- Cu₆Sc₃InMg₂ (space group Immm): HSE12s electronic density of states near the Fermi level (within about 0.4 eV) 0.479 states/eV per atom, enthalpy of mixing ΔH_mix from the Fm-3m end members MgScCu₂ and InScCu₂ 4.273 meV/atom
- Rh4NiIrAl6 (space group I4/mmm): PBEsol electronic density of states near the Fermi level (within about 0.4 eV) 0.392 states/eV per atom, G_Hill 87.99 GPa, aggregate Young's modulus Y (VRH) 231.7 GPa, elastic constant C11 354.6 GPa, elastic constant C12 109.8 GPa, elastic constant C13 165.9 GPa
- Mo₃VTi₄C₄ (space group R3m): vdW-DF-C09 electronic density of states near the Fermi level (within about 0.4 eV) 0.824 states/eV per atom
- TaNbPt2S6Se2 (space group Cm), -4.5% biaxial strain in the (001) plane, other dimensions held: HSE06+D3(BJ) electronic density of states near the Fermi level (within about 0.4 eV) 0.221 states/eV per atom, ΔE vs. the undeformed cell 45.12 meV/atom, mean in-plane stress σ_∥ (positive = tensile) -10.00 GPa
- LaScSb (space group P4/nmm): rev-vdW-DF2 electronic density of states near the Fermi level (within about 0.4 eV) 1.264 states/eV per atom
- Ir (space group Cmcm): vdW-DF-C09 electronic density of states near the Fermi level (within about 0.4 eV) 1.207 states/eV per atom
- ZnPdSc₂ (space group P4/mmm): HSEsol electronic density of states near the Fermi level (within about 0.4 eV) 0.504 states/eV per atom
- Mo₂VNbSe₈ (space group Pmm2): PBEsol electronic density of states near the Fermi level (within about 0.4 eV) 0.570 states/eV per atom, maximum atom-resolved spin moment 0.000 μB